DFT results

## V2MoOs (space group Fm-3m)
r2SCAN results
shear modulus: 140 GPa
Young's modulus: 360 GPa

## Mn4Ta2O9 (space group P-3c1), (10-13) face
r2SCAN+U results
surface energy: 1.01 J/m2